Computed values

crystal; symmetry; system; functional; remark; result
interstitial Ge in amorphous Ti₄₇N₃₃O₂₀; -; relaxed from the largest voids, mean over sites; r2SCAN; "not checked against measurements; a learned potential made the glass"; solution energy with bulk germanium as the reference state 1.56 eV
tetragonal iridium dioxide (IrO₂); P4₂/mnm; zirconium dopant on an iridium site (Zr_Ir); r2SCAN; not checked against measurements; dissolution energy of Zr with elemental bulk Zr and Ir as reference states -7.08 eV
cubic hafnium mononitride (HfN); Fm3̄m; bismuth dopant on a hafnium site (Bi_Hf), rich limits set by the pure elements or spontaneous vacancies, ignoring other compounds; optB86b-vdW on r2SCAN geometries; not checked against measurements; "heat of solution of bulk bismuth at the Hf-rich limit 7.32 eV; heat of solution of bulk bismuth at the N-rich limit 5.66 eV"
cubic nickel disilicide (NiSi₂); Fm3̄m; indium dopant on a nickel site (In_Ni), rich limits set by the pure elements or spontaneous vacancies, ignoring other compounds; optB86b-vdW on r2SCAN geometries; not checked against measurements; "heat of solution of bulk indium at the Ni-rich limit 4.95 eV; heat of solution of bulk indium at the Si-rich limit 3.97 eV"
cubic tantalum monocarbide (TaC); Fm3̄m; scandium dopant on a tantalum site (Sc_Ta); r2SCAN; not checked against measurements; dissolution energy of Sc with elemental bulk Sc and Ta as reference states -1.26 eV
hexagonal tantalum mononitride (TaN); P6̄2m; Br bound to the Ta vacancy, the lowest of the inequivalent Ta sites, Br next to 6 N and 1 Ta, including the vacancy's formation, Br taken from HBr with release of H2, removed Ta referred to the pure element; r2SCAN; not checked against measurements; "solution energy without ZPE correction 7.84 eV; solution energy E_sol including zero-point energy 7.85 eV"
an extra Pd atom in amorphous Ta39Al14N47; -; relaxed from the largest voids, mean over sites; RPBE on r2SCAN geometries; "not checked against measurements; a learned potential made the glass"; solution energy with bulk palladium as the reference state 0.94 eV
interstitial In in amorphous TiO₂; -; charge +3, Fermi level at mid-gap, mean over cells' lowest sites; PBEsol on r2SCAN geometries; "not checked against measurements; a learned potential made the glass"; "solution energy with bulk indium as the reference state -2.74 eV; solution energy relative to a free In atom -5.46 eV"
cubic tungsten mononitride (WN); Pm3̄m; boron at an interstitial site (Bᵢ), most stable site, B next to 6 W, B taken from α-rhombohedral B; PBEsol on rescaled r2SCAN geometries; not checked against measurements; solution energy without ZPE correction -0.21 eV
cubic intermetallic OsAl; Pm3̄m; cobalt dopant on an aluminum site (Co_Al); r2SCAN; not checked against measurements; dissolution energy of Co with elemental bulk Co and Al as reference states 1.59 eV
hexagonal titanium silicocarbide (Ti₃SiC₂); P6₃/mmc; indium dopant on a carbon site (In_C); RPBE on r2SCAN geometries; not checked against measurements; In impurity formation energy, referenced to bulk In and diamond 7.41 eV
hexagonal palladium silicide (Pd₂Si); P6̄2m; aluminum dopant on a silicon site (Al_Si), the lowest of the inequivalent sites, rich limits set by the pure elements or spontaneous vacancies, ignoring other compounds; RPBE on r2SCAN geometries; not checked against measurements; "heat of solution of bulk aluminum at the Pd-rich limit -2.46 eV; heat of solution of bulk aluminum at the Si-rich limit -0.47 eV"
hexagonal titanium diboride (TiB₂); P6/mmm; vanadium dopant on a titanium site; RPBE on r2SCAN geometries; "not checked against measurements; may not be converged with the cell's size"; dissolution energy of V with elemental bulk V and Ti as reference states 0.97 eV
amorphous phase of SnO₂; -; one Ar atom, at one cell's lowest site, centred 2.06 Å from the nearest atom of the undisturbed glass, closest contact Ar to O 2.70 Å; r2SCAN+rVV10; "not checked against measurements; a learned potential made the glass; bonds of the glass change"; "E(host + dissolved gas) − E(host) − E(free gas) 1.86 eV; solution-energy zero-point correction ΔE_ZPE 0.03 eV"
cubic zirconium mononitride (ZrN); Fm3̄m; iron dopant on a nitrogen site (Fe_N), rich limits set by the pure elements or spontaneous vacancies, ignoring other compounds; RPBE on r2SCAN geometries; not checked against measurements; "heat of solution of bulk iron at the Zr-rich limit 2.75 eV; heat of solution of bulk iron at the N-rich limit 4.72 eV"
amorphous phase of LaAlO₃; -; one He atom, at one cell's lowest site, centred 2.56 Å from the nearest atom of the undisturbed glass, closest contacts He to O 2.62 Å and He to O 2.62 Å; r2SCAN on r2SCAN+rVV10 geometries; "not checked against measurements; a learned potential made the glass"; E(host + dissolved gas) − E(host) − E(free gas) 0.23 eV
extra In atom in amorphous SiOₓ with x = 1.75; -; charge +1, Fermi level at mid-gap, mean over cells' lowest sites; DD-PBE0 on r2SCAN geometries; "not checked against measurements; the glass is a bond-switching model"; solution energy relative to a free In atom -1.21 eV
cubic ruthenium aluminide (RuAl); Pm3̄m; I bound to the Ru vacancy, I next to 7 Ru and 7 Al, one Al atom moved from its own site to a site of Ru, including the vacancy's formation, I taken from I2 gas, removed Ru referred to the pure element; RPBE on rescaled r2SCAN geometries; not checked against measurements; "solution energy without ZPE correction 4.17 eV; solution energy with zero-point vibrational energy (ZPVE) evaluated at the r2SCAN level 4.20 eV"
hexagonal niobium disilicide (NbSi₂); P6₂22; phosphorus at an interstitial site (Pᵢ), most stable site, P next to 4 Si and 4 Nb, P taken from PH3 with release of H2; r2SCAN+rVV10 on rescaled r2SCAN geometries; not checked against measurements; "solution energy without ZPE correction 2.85 eV; solution energy with zero-point vibrational energy (ZPVE) evaluated at the r2SCAN level 2.68 eV"
orthorhombic dinickel silicide (Ni₂Si); Pnma; yttrium dopant on a nickel site (Y_Ni), the lowest of the inequivalent sites; RPBE on r2SCAN geometries; not checked against measurements; dissolution energy of Y with elemental bulk Y and Ni as reference states 1.72 eV
orthorhombic dimolybdenum carbide (Mo₂C); Pbcn; zirconium dopant on a molybdenum site (Zr_Mo); r2SCAN; not checked against measurements; dissolution energy of Zr with elemental bulk Zr and Mo as reference states -0.94 eV
ScAl; Pm-3m; La on Sc's site, rich limits set by the pure elements or spontaneous vacancies, ignoring other compounds; r2SCAN; "not checked against measurements; may not be converged with the cell's size"; "heat of solution of bulk lanthanum at the Sc-rich limit 0.95 eV; heat of solution of bulk lanthanum at the Al-rich limit -0.03 eV"
cubic titanium mononitride (TiN); Fm3̄m; beryllium dopant on a nitrogen site (Be_N); optB86b-vdW on r2SCAN geometries; not checked against measurements; solution energy of Be relative to bulk Be and N₂ 5.09 eV
tetragonal dimolybdenum nitride (Mo₂N); I4₁/amd; zirconium dopant on a molybdenum site (Zr_Mo); r2SCAN; "not checked against measurements; the host's order may not be its lowest; the perfect host can distort, which makes this less sure; the ideal crystal is unstable in this method; may not be converged with the cell's size"; dissolution energy of Zr with elemental bulk Zr and Mo as reference states -2.11 eV
cubic tungsten (W); Pm3̄n; lanthanum on a lattice site (La_W), the lowest of the inequivalent sites; optB86b-vdW on r2SCAN geometries; not checked against measurements; E_sol(La) vs. bulk La 4.39 eV
cubic nickel monoaluminide (NiAl); Pm3̄m; lanthanum dopant on a nickel site (La_Ni), rich limits set by the pure elements or spontaneous vacancies, ignoring other compounds; r2SCAN; "not checked against measurements; may not be converged with the cell's size"; "heat of solution of bulk lanthanum at the Ni-rich limit 6.20 eV; heat of solution of bulk lanthanum at the Al-rich limit 5.15 eV"
interstitial Ir in amorphous WO₃; -; charge +2, Fermi level at mid-gap, mean over cells' lowest sites; PBEsol on r2SCAN geometries; "not checked against measurements; a learned potential made the glass; the glass settled further in some cells; charge or spin leaves the guest in some cells"; "solution energy with bulk iridium as the reference state 0.00 eV; solution energy relative to a free Ir atom -8.37 eV"
trigonal diniobium nitride (Nb₂N); P3̄1m; platinum at an interstitial site (Ptᵢ); RPBE on r2SCAN geometries; "not checked against measurements; a lower, disordered structure isn't counted"; E_sol(Pt) vs. bulk Pt 5.43 eV
W2C; P-31m; Os on C's site, the lowest of the inequivalent sites, rich limits set by the pure elements or spontaneous vacancies, ignoring other compounds; r2SCAN; not checked against measurements; "heat of solution of bulk osmium at the W-rich limit 4.95 eV; heat of solution of bulk osmium at the C-rich limit 5.03 eV"
tetragonal tantalum nitride Ta₄N₅; I4/m; molybdenum at an interstitial site (Moᵢ); optB86b-vdW on r2SCAN geometries; not checked against measurements; E_sol(Mo) vs. bulk Mo 1.75 eV
a-SiO₂ with one OH per six Si and one extra Ir atom; -; charge -1, Fermi level at mid-gap, mean over cells' lowest sites; HSE06 on r2SCAN geometries; "not checked against measurements; the glass is a bond-switching model"; solution energy relative to a free Ir atom -1.38 eV
orthorhombic molybdenum mononitride (MoN); Pnma; P bound to the Mo vacancy, P next to 3 N, including the vacancy's formation, P taken from P2 gas, removed Mo referred to the pure element; r2SCAN+rVV10 on rescaled r2SCAN geometries; "not checked against measurements; the defect's cell may have distorted, which slightly raises its energy"; "solution energy without ZPE correction 2.57 eV; solution energy with zero-point vibrational energy (ZPVE) evaluated at the r2SCAN level 2.61 eV"